First-principles data

tetragonal SnSiS4 in P-4m2, point defect Br_S (next to 2 Si), 1-in-16 replacement by B3LYP -> theoretical gap between filled and empty levels 0.000 eV